[DFT-r2SCAN] rhombohedral MgCdZn₃S₅ in R3m, No. 160, +2% strain along the [1-100] axis, no transverse cell relaxation: elastic strain energy = 2.761 meV per atom, longitudinal stress in uniaxial tension (+) or compression (−) = 2.051 GPa
[PET-MAD-S 1.6 (machine-learned potential)] AgTeF6 in Fm-3m, +2.4% biaxial strain in the (111) plane, other dimensions held: elastic strain energy = 5.269 meV per atom, ⟨σ∥⟩ (tension positive) = 1.608 GPa
[DFT-PBEsol] orthorhombic Fr₂CuAgO₄ in Amm2, No. 38, +2% uniaxial deformation along [100]: elastic strain energy = 3.533 meV per atom, longitudinal stress in uniaxial tension (+) or compression (−) = 2.417 GPa
[HSE06+D3(BJ)] monoclinic HfSnS₂Se₂ in Cm, No. 8, -4.5% strain along the [001] axis, no transverse cell relaxation: elastic strain energy = 18.16 meV per atom, longitudinal stress in uniaxial tension (+) or compression (−) = -5.801 GPa
[DFT-PBEsol] Cd3Zn2Te5 in R3m, +1.5% uniaxial strain along [11-20]: elastic strain energy = 1.003 meV per atom, longitudinal stress in uniaxial tension (+) or compression (−) = 0.675 GPa
[DFT (LDA)] cubic YAlF₆ in Fm-3m, No. 225, (001)-plane biaxial strain: +3%: elastic strain energy = 22.34 meV per atom, ⟨σ∥⟩ (tension positive) = 7.337 GPa
[PET-OMat-S (machine-learned potential)] trigonal Al₄AsSb₃ in P3m1, No. 156, +3% strain along the [0001] axis, no transverse cell relaxation: elastic strain energy = 8.690 meV per atom, longitudinal stress in uniaxial tension (+) or compression (−) = 3.122 GPa
[HSEsol] AgSn2 in Fm-3m, -0.8% biaxial strain in the (111) plane: elastic strain energy = 0.303 meV per atom, ⟨σ∥⟩ (tension positive) = -0.190 GPa
[r2SCAN+D3(BJ)-ATM+SOC] cubic Ti₃InN in Pm-3m, No. 221, (001)-plane biaxial strain: +2%: elastic strain energy = 0.345 meV per atom, ⟨σ∥⟩ (tension positive) = 1.462 GPa
[SevenNet-0+D3(BJ) (machine-learned potential)] BeCd2Te3 in P3m1, +1.2% biaxial strain in the (0001) plane: elastic strain energy = 1.844 meV per atom, ⟨σ∥⟩ (tension positive) = 0.820 GPa
[PET-OMat-S (machine-learned potential)] trigonal Al₅InAs₆ in P-31m, No. 162, -1% uniaxial deformation along [1-100]: elastic strain energy = 0.465 meV per atom, longitudinal stress in uniaxial tension (+) or compression (−) = -0.751 GPa
[DFT-PBEsol] orthorhombic Be₂C₃ in Pnnm, No. 58, +3.6% strain along the [010] axis, no transverse cell relaxation: elastic strain energy = 7.631 meV per atom, longitudinal stress in uniaxial tension (+) or compression (−) = 8.106 GPa